rev-vdW-DF2 predicts that HCOO coadsorbed with acac on Ru(101̄5) (acac preadsorbed at 1.8 nm⁻²) (1.69 nm² cell, acac: acetylacetonate) has a d(O_ads–Ru_surf), shortest of 2.08 Å, a d_O–C of the adsorbed species of 1.27 Å and a d_C–H of the adsorbed species of 1.11 Å.